First-principles data

When a neutral sulfur-site vacancy (VS) (next to 3 In and 1 Zn) in a sheet of zinc indium sulfide ZnIn$_2$S$_4$ (supercell size: 28 atoms) is calculated with DFT-PBE (remark: doubtful), the electron affinity χ is 5.22 eV.